Simulation summary

crystal & space group & case & method & remark & result \\
\hline
α-aluminum(III) oxide & R-3c & hafnium-oxygen pair (Hf_Al–O_i), charge 0, spin 1/2, about C1 symmetry & DD-PBE0 on HSE06 geometries & this charge is never the stable one & net unpaired spin on all aluminum atoms combined -0.02 electrons; net unpaired spin on all hafnium atoms combined 0.02 electrons; net unpaired spin on all oxygen atoms combined 1.01 electrons \\
aluminium nitride (AlN) & - & boron-silicon pair (BAl–SiAl), charge 0, spin 1/2, about C1 symmetry & DFT-HSE06 & - & net unpaired spin on all aluminum atoms combined 0.27 electrons; net unpaired spin on all boron atoms combined 0.47 electrons; net unpaired spin on all nitrogen atoms combined 0.25 electrons; net unpaired spin on all silicon atoms combined 0.00 electrons \\